Calculated properties

r²SCAN run on Hf2PdPt3 (space group Pmc21) finished: DOS at EF with SOC = 0.26 per eV per atom
r²SCAN run on Y₃Zn₉Sn₂ (space group Immm) finished: DOS at EF with SOC = 0.36 per eV per atom